Simulation summary

Within transition-state theory on HSE06-D3(BJ)//r2SCAN+rVV10, hydridodimethylaluminium adsorbed on a full inhibitor layer of (dimethylamino)trimethylsilane (bound by SiMe3(NMe2) + H* → SiC3H9* + C2H7N; 2.8 per nm²), less one molecule per cell, on a-SiO2 slab with 4.1 surface OH per nm² (1.45 nm² supercell, gas pressure 10 Pa) (remark: not checked against measurements; one patch of a glass that a learned potential made; the slab has a lower form; with estimated vibrations) is found to have a log10 of the equilibrium fractional coverage by the intact molecule, ignoring reactions (250 °C) of -5.5.

Within transition-state theory on r2SCAN+rVV10, H2 adsorbed on O-MoOF3*-bearing amorphous HfO2 surface with 6.7 OH per nm², made by O-H* + MoOF4 → O-MoOF3* + HF (1.19 nm² supercell, gas pressure 10 Pa) (remark: not checked against measurements; one patch of a glass that a learned potential made; the precursor's own reaction is doubtful) is found to have a log10 of the equilibrium fractional coverage by the intact molecule, ignoring reactions (250 °C) of -7.9.

Bis(ethylcyclopentadienyl)ruthenium adsorbed on a full inhibitor layer of phenylphosphonic acid (bound by PhPO3H2 → PC6H6O3* + ½ H2; 4.5 per nm²) on bare TiN(100) (1.78 nm² cell, gas at 10 Pa) was studied in transition-state theory on optB88-vdW//r2SCAN+rVV10 (remark: not checked against measurements; its electronic state is in doubt; with estimated vibrations), where its log10 of the equilibrium fractional coverage by the intact molecule, ignoring reactions (250 °C) equals -5.8.

Bis(ethylcyclopentadienyl)ruthenium adsorbed on a full inhibitor layer of butanethiol (bound by BuSH → C4H9S* + ½ H2; 5.3 per nm²) on (110)-oriented W with a (2×1) superstructure of O in threefold hollows (one O per two surface W atoms) (1.70 nm² supercell, gas pressure 10 Pa) was studied in transition-state theory on rev-vdW-DF2//r2SCAN+rVV10 (remark: not checked against measurements; with estimated vibrations), where its log10 of the equilibrium fractional coverage by the intact molecule, ignoring reactions (250 °C) equals -10.0.